| Compound | Space group | Functional | Result |
|---|---|---|---|
| Fe7Pd5 intermetallic | P4/mmm | r2SCAN | mass density 9.54 g/cm³; formation energy ΔEcp relative to the most competing phases 6 meV atom⁻¹; atomization energy per atom 4.52 eV per atom; D(EF) 0.59 per eV per atom |
| FePdTeO6 | P312 | r2SCAN+U | mass density 6.27 g/cm³; formation energy ΔEcp relative to the most competing phases 66 meV atom⁻¹ |
| Cs2LiLaH6 (cesium lithium lanthanum hydride) | Fm-3m | r2SCAN | mass density 3.57 g/cm³; formation energy ΔEcp relative to the most competing phases 169 meV atom⁻¹; atomization energy per atom 2.39 eV per atom |
| Fe2Ni2H (iron nickel hydride) | P4/mmm | PBE | mass density 8.03 g/cm³; formation energy ΔEcp relative to the most competing phases 39 meV atom⁻¹; atomization energy per atom 4.34 eV per atom; D(EF) 0.68 per eV per atom |
| Sr2CrZrO6 (strontium chromium zirconium oxide) | Fm-3m | r2SCAN+U | mass density 5.48 g/cm³; formation energy ΔEcp relative to the most competing phases 24 meV atom⁻¹ |
| K4ZnP2 (potassium zinc phosphide) | R-3m | r2SCAN+rVV10 | mass density 2.01 g/cm³; formation energy ΔEcp relative to the most competing phases -60 meV atom⁻¹; atomization energy per atom 2.30 eV per atom |
| KNiO2 (potassium nickel oxide) | C2/m | r2SCAN+U | mass density 3.14 g/cm³ |
| Rb3NiO2(CO3) | P-1 | r2SCAN+U | mass density 3.61 g/cm³; formation energy ΔEcp relative to the most competing phases 41 meV atom⁻¹ |